We ran r²SCAN+rVV10 on tetragonal (P42/nmc) Hf0.5Zr0.5O2 with Ti on 6.25% of the cation sites (clamped to the polar phase's (001) plane at -1% biaxial strain, in its own lowest orientation, one quasi-random Hf15Zr15Ti2O64 cell) and found that its effective coordination number of Ti is 4.6, its mean bond length of Ti is 1.907 Å, its effective coordination number of Hf is 6.4, its mean bond length of Hf is 2.117 Å, its effective coordination number of Zr is 6.7 and its mean bond length of Zr is 2.142 Å.
We ran HSE06 ΔSCF on r²SCAN+rVV10 geometries on a Hf atom (in C6H20HfN3O3Sn; bonded to 3 O and N, and to 2 O of the surface) of the adsorbed product of the step Hf-O-H* + Sn(NMe2)4 → Hf-O-Sn(NMe2)3* + HNMe2 (earlier: HfCl4 binds at O-H and loses Cl as HCl, then H2O replaces the grafted group's Cl with OH, releasing HCl (three times)) on OH-terminated α-cristobalite SiO2(101) bearing 4.9 single Si–OH groups per square nanometer (surface concentration Γ = 0.61 nm⁻²) (remark: its lab check passed, but had no case like this; its calibration, in a metal, may not carry over; the product may have lower forms; less sure for a transition metal in a compound) and found that its core-level Hf 4f7/2 binding energy (from the vacuum level of the adsorbate-free surface, calibrated to one measured line) is 22.28 eV.
When Hf in place of one Rh atom 0.7 Å below the stepped Rh(211) surface is calculated with rev-vdW-DF2 (remark: this method missed its lab check on pure metals), the substitution energy (Hf taken from solid Hf, Rh returned to solid Rh) is -2.86 eV and the segregation energy (from the like site 4.5 Å deep, negative if this site is favored) is -0.61 eV.
When the second intermediate in the aqueous cleavage of the Hf-O bond of HfF3-OSi(OH)3 (a cluster model of a silicate of Hf) by H3PO4 (3 further explicit waters, etchant at 1 mol/L, a path on which the metal first binds the new group; at this point: with the bond whole and a new group other than water on the metal) is calculated with B3LYP-D4/C-PCM, the Hf-O distance (bond to the leaving group) is 2.047 Å.
When the etch step (*C)3Si(OH) + HF(g) + HF(g) → (*C)3SiF + HF(g) + H2O(g) (HF replacing OH, with a second HF as the proton's relay) on 4H-SiC(0001), with one OH on each top Si atom (0.98 nm^2 surface supercell) is calculated with RPBE//r²SCAN+rVV10 (remark: not checked against measurements; on the hexagonally stacked one of this polytype's two terraces), the co-adsorption energy of both molecules before reaction (negative if bound) is -0.40 eV, the reaction energy (from the separated reactants to the separated products) is -0.30 eV, the reaction energy (from the separated reactants to the adsorbed products, before desorption) is -0.63 eV and the desorption energy of both gaseous products is 0.34 eV.
When wurtzite Al0.75Sc0.25N with 16.7% Ga on the cation sublattice ((0001) film, biaxial strain ε = 0%, one quasi-random cation arrangement in an Al28Sc12Ga8N48 cell) is calculated with r²SCAN+rVV10, the volume per cation site is 22.79 Å³, the c/a ratio is 1.565, the mean internal parameter u is 0.3883 and the mean in-plane stress (positive if tensile) is 0.0 GPa.
We ran hybrid DFT (HSE06) on an H interstitial defect near the Al2O3–GaN(0001) interface (a-Al2O3/GaN(000-1) (N face) interface 2, 4.6 Å into the a-Al2O3, 1 O bonded at q = +1, 1 Al bonded at q = -1) (remark: one site in one model; this method missed its lab check) and found that its isotropic H-1 hyperfine coupling of the atom with the most spin (charge state 0) is 1249.1 MHz.
We ran ωB97X-D3(BJ) on an intermediate in the gas-phase ligand-exchange reaction MoF6 + Al(CH3)2Cl → MoClF5 + Al(CH3)2F (spin multiplicity 1, containing both the breaking and the forming bonds) and found that its Al-F distance (bond that the reaction forms) is 1.82 Å and its Al-F Mayer bond order (bond that the reaction forms) is 0.53.
We ran rev-vdW-DF2 on r²SCAN+rVV10 geometries on the reaction Si-CH3 + NH3 → Si-NH2 + CH4 of one molecule with one Si-CH3 bond in amorphous hydrogenated silicon carbonitride (a-SiCN:H) containing 39 at.% hydrogen (Si36N22C28H54 model) (scissile bond of 1.85 Å chosen to give a low-energy product, attacked Si center bearing 2 N and 2 C, departing C bearing 3 H and 1 Si, angled 108°, 110° and 114° from that bond) (remark: not checked against measurements; the glass is a bond-switching model) and found that its energy of the molecule beside the bond before it reacts (relative to the free gas and the empty glass) is -0.22 eV.
We ran DFT (r2SCAN) on an O atom (bonded to 2 Ga and 1 Zn; 3.56 Å from the defect) at an O vacancy holding one H (charge -1; as H on metal; the missing O was bonded to 2 In, 1 Ga and 1 Zn; nearest metals Ga at 1.7 Å, Zn at 2.6 Å, In at 2.6 Å, In at 3.0 Å and Zn at 3.4 Å) in a-InGaZnO4 at a low density of 4.75 g/cm³ (remark: not checked against measurements; a learned potential made the glass; it may ionize in a larger cell; metals trap two of the electrons, and in HSE06 such forms are almost never as stable as charge +1; includes a lasting rearrangement of the glass; without the cell's charged background, about 0.2 eV higher per unit of positive charge; with the core hole its sign may differ) and found that its initial-state O 1s binding-energy shift (relative to its element's mean in the defect-free film) is 0.05 eV and its initial-state O 1s binding-energy shift (relative to the same atom without the defect) is -0.07 eV.
When the gas-phase reaction CrO3 → CrO2 + O is calculated with PBE0-D3(BJ) (remark: not checked against measurements), the bond dissociation enthalpy at 298 K is 385.2 kJ/mol and the reaction entropy at 298 K and 1 bar is 154 J/(mol K).
We ran HSE06-D3(BJ)//r²SCAN+rVV10 with a ωB97M-V cluster correction on the etch step (*Si)3SiF + H(g) → (*Si)2SiHF + *Si• (H• breaking the Si-Si back bond) on Si(111) with one F bonded to every outermost Si atom (1.15 nm^2 surface supercell) (remark: not checked against measurements) and found that its adsorption energy before reaction (negative if bound) is 0.01 eV.
When the gas-phase reaction Co2Cl4 → 2 CoCl2 is calculated with RPBE//PBE0-D3(BJ) (remark: not checked against measurements; a ground state's spin is unsure), the dissociation enthalpy at 298 K is 81.5 kJ/mol.
We ran DFT-PBEsol on the band of the antisymmetric Hf-Cl stretch of Cl bonded to Hf (2 modes per cell) at the reacting site after the step HfCl4 → HfCl3* + Cl* on bare Cu(111) (0.9 nm² cell) (remark: not checked against measurements; the product may have lower forms) and found that its infrared intensity (per cell, field normal to the surface) is 0.2 km/mol.
When Hf adatom on a free-standing 1T-SnS2 monolayer containing a single top-layer S vacancy is calculated with RPBE on r²SCAN+rVV10 geometries (remark: not checked against measurements; may not be converged; a trap on the path costs more to leave; from below, a trap on the path costs more to leave; the highest hop lies on one face, not in the crossing), the barrier to pass through the sheet from where it lands (from above) is 0.55 eV and the barrier to pass through the sheet from where it lands (from below) is 1.43 eV.
When a molecule of N2 occupying an interstice in an amorphous oxide of In and Zn in the atomic ratio 1:3 (charge 0, as an N2 molecule, with N bonded to Zn at 2.50 Å, and N bonded to no metal) is calculated with DFT (r2SCAN) (remark: a learned potential made the glass), the N-N bond length is 1.096 Å, the highest harmonic wavenumber of the defect's atoms, with the host held is 2352 cm-1 and the mean Bader charge of that N is -0.07 e.
We ran G0W0@r²SCAN + r²SCAN relaxation energies on the point defect N_S in cubic CdS (F-43m) (remark: not converged with the cell's size; not checked against measurements) and found that its transition level above valence band (0/-1) is 0.64 eV.
When Hf_Al at the 180° domain wall parallel to (10-10) in hexagonal wurtzite AlN (zigzag polarity inversion boundary (IDB*), +4% biaxial strain normal to [0001], defect charge +1 e, one defect for every 94 Å² of boundary, boundary forced to advance as a plane) is calculated with LDA on r²SCAN+rVV10 geometries (remark: not checked against measurements), the barrier for the same area of wall without the defect is 1.817 eV.
We ran r²SCAN-D4//ωB97X-D3(BJ) on the polar dissociation of an isolated CF3SF5 molecule to SF5⁻ and CF3⁺ by electron impact (parent molecule: trifluoromethylsulfur pentafluoride) (remark: not checked against measurements) and found that its thermochemical threshold energy at 0 K is 7.71 eV.
We ran r²SCAN+rVV10 on Sb on Zn's site in ZnTe (F-43m) and found that its local moment on the Sb atom (charge 0, in its PAW sphere) is 0.29 μB and its local moment on the Sb atom (charge -2, in its PAW sphere) is 0.27 μB.
When the RhH2 + O⁺ + 2e⁻ channel in the electron ionization of gas-phase Rh(O)H2 is calculated with ωB97M-V//ωB97X-D3(BJ) (remark: not checked against measurements), the thermochemical threshold energy at 0 K is 16.99 eV.
When the elementary step CH2CHC* + * → CHCHC* + H* on Mo(110) is calculated with harmonic transition-state theory on rev-vdW-DF2 (remark: this method missed its lab check on barriers), the log10 of the forward rate constant in s⁻¹ (200 °C) is 9.8, the log10 of the forward rate constant in s⁻¹ (300 °C) is 10.4, the log10 of the forward rate constant in s⁻¹ (400 °C) is 10.9 and the log10 of the backward rate constant in s⁻¹ (300 °C, per site at unit coverages) is 5.0.
We ran ωB97M-V//ωB97X-D3(BJ) on the gas-phase dissociative ionization e⁻ + InHF → InF + H⁺ + 2 e⁻ (remark: not checked against measurements) and found that its thermochemical threshold energy at 0 K is 14.17 eV.
We ran r²SCAN+rVV10 on a Si dangling bond (backed by three Si, a model of the Pb1 centre) near the interface of (001) silicon with a Si4O5N2 overlayer (1.0 Å into the Si from interface 2, total charge 0, reaction: among the atoms of Si-F + H2O, a step that breaks Si-F and Si-O and forms Si-O and Si-F) (remark: one path at one site in one model; a more direct path may be much lower; not checked against measurements) and found that its energy of the transition state relative to the neutral passivated site alone and H2O in the gas is 1.92 eV.
When C40 TaSi2 (P6222) is calculated with RPBE (remark: not checked against measurements), the Fermi surface area summed over both spins is 15.4 Å⁻², the mean Fermi velocity is 4.91 ×10⁵ m/s and the density of states at the Fermi level is 0.347 states/(eV atom).
When Na_In in free-standing monolayer InSe is calculated with r²SCAN+rVV10 (remark: the same atoms are lower as another defect; not checked against measurements), the formation energy when neutral (from bcc Na and solid In) is 0.96 eV.
When a molecule of O2 occupying an interstice in an amorphous oxide of Ga and Zn in the atomic ratio 1:5 (charge -1, as a superoxide ion, with O bonded to Ga at 2.19 Å, Zn at 2.49 Å, and O bonded to Zn at 2.02 Å, Zn at 2.11 Å) is calculated with DFT (r2SCAN) (remark: a learned potential made the glass), the O-O bond length is 1.333 Å, the highest harmonic wavenumber of the defect's atoms, with the host held is 1096 cm-1 and the mean Bader charge of that O is -0.43 e.
When an O atom (neighbours Ga at 1.87 Å (which has 5 O), Zn at 1.97 Å (4 O), In at 2.07 Å (6 O), Zn at 2.32 Å (4 O); 3.83 Å from the defect) at interstitial H (charge -1; as H on metal; nearest metals Zn at 1.7 Å, Zn at 1.7 Å, In at 3.0 Å, In at 3.2 Å and Ga at 3.3 Å) in amorphous In-Ga-Zn oxide (In:Ga:Zn = 3:1:2) is calculated with r²SCAN ΔSCF (remark: not checked against measurements; a learned potential made the glass; the structure isn't a minimum in HSE06; usually not the lowest form at this charge; includes a lasting rearrangement of the glass; without the cell's charged background, about 0.2 eV higher per unit of positive charge), the core-level O 1s binding-energy shift (relative to its element's mean in the defect-free film) is 0.09 eV.
We ran DFT-PBEsol on a (111) superlattice of perovskite SrTiO3 and BaTiO3 (1 and 1 cation planes in turn, stress-free, space group R3m, pseudocubic axes a ≤ b ≤ c) (remark: not checked against measurements; the cell is polar, so this may be a frozen ferroelectric's response; omits the quantum motion that keeps real SrTiO3 non-polar) and found that its ionic polarization from formal charges is 19.3 μC/cm².
We ran RPBE ΔSCF on r²SCAN+rVV10 geometries on an Al atom (in CH3AlCl; bonded to C and Cl, and to Ni and Si of the surface) of reacted AlMe2Cl (split into CH3AlCl (on Ni and Si) and CH3 (on Si)) on pristine NiSi(010) in the Pnma setting with b as the smallest lattice parameter (surface concentration Γ = 0.89 nm⁻²) (remark: not checked against measurements; the thin slab distorts; the surface is metastable, as it has a lower form; other products may be lower) and found that its core-level Al 2p3/2 binding-energy shift (relative to Al bonded to 2 C and Cl in gaseous AlMe2Cl, after adding the adsorbate-free surface's work function) is -2.93 eV.
We ran hybrid DFT (HSE06) on the point defect Nb_C in cubic diamond (C) and found that its zero phonon line (electron capture at charge +1) is 2.83 eV, its relaxation energy (electron capture at charge +1) is 0.70 eV, its mean phonon energy (electron capture at charge +1) is 54 meV, its classical barrier to nonradiative capture (electron capture at charge +1) is 1.61 eV, its emission peak if radiative (electron capture at charge +1) is 2.13 eV and its emission width at 300 K (electron capture at charge +1) is 0.52 eV.
When the gas-phase reaction BMe3 + NH3 → BMe2(NH2) + CH4 is calculated with r²SCAN-D4//PBE0-D3(BJ) (remark: not checked against measurements), the reaction enthalpy at 298 K is -127.5 kJ/mol.